Simulation summary

Task: estimate the MS0 result for Ti₂MoPd (space group P4/mmm, no. 123).
Answer: near-Fermi-level density of states (DOS, window half-width ≈ 0.4 eV) 0.693 states/eV per atom